We ran r²SCAN+rVV10 on the etch step (*NH)Si(CH3)3 + H2O(g) → *NH2 + Si(CH3)3(OH)(g) (H2O breaking the last Si-N back bond) on (101)-oriented α-cristobalite SiO2 with 4.9 single surface silanol groups per square nanometer (simulation cell of 1.63 nm²) (remark: not checked against measurements) and found that its adsorption energy before reaction (negative if bound) is -0.74 eV, its reaction energy (from the separated reactants to the separated products) is 0.07 eV, its reaction energy (from the separated reactants to the separated products, at the best site found) is -0.17 eV and its reaction energy (from the separated reactants to the adsorbed products, before desorption) is -0.61 eV.